Crystal; Symmetry; System; Theory; Result
As2Te2Se; R-3m; -; r2SCAN meta-GGA; "electron DOS mass 0.17 m₀; hole density-of-states effective mass 0.57 m₀; average hole effective mass (r2SCAN) 0.27 m₀; minimum CB to CB+1 separation ΔE_min around the CBM 0.20 eV; minimum directional electron effective mass 0.10 m₀; electron effective mass in the heaviest direction 0.28 m₀"
(114)-oriented Mn5Ga2Al surface; I4/mmm; -; r2SCAN meta-GGA; surface energy σ 1.36 J m-2
LiTi3O4; Amm2; -; r2SCAN meta-GGA; net magnetization 0.00 μB/atom
Tl2CuVSe4; Fddd; (021) surface; r2SCAN+rVV10; surface energy σ 0.28 J m-2
LiHfAl2; Fm-3m; -; DFT (PBEsol); incompressibility 77 GPa
Al3O3N; R-3m; -; r2SCAN meta-GGA; volume 9.1 Å³/atom
PbSi9O20; I-4; -; HSE06 hybrid DFT; calculated bandgap 4.47 eV
W18ReS35; P3m1; -; r2SCAN+rVV10; "largest atom-resolved magnetic moment 2.20 μB; μ_0M 0.00 T; energy by which FM order is favored over the best competing order -1 meV per magnetic atom"
Hg3(BF4)2F4; P-3c1; -; HSE06+D3; volume 14.1 Å³/atom
Ba4La2Fe3GaO12F2; Pmma; -; r2SCAN+U; "density ρ 6.32 g/cc; decomposition energy (negative if stable) 20 meV per atom"
FeRh2Zn; Fm-3m; -; r2SCAN meta-GGA; E_f -0.40 eV atom⁻¹
HgSiTe2; I4/mcm; -; r2SCAN+rVV10; incompressibility 15 GPa